DFT results

Crystal  Space group  Functional  Remark  Electron effective mass [m₀]
gallium niobate  P2/c  EV93  -  1.12
MgPbBr4  P2/m  TASK  doubtful  1.59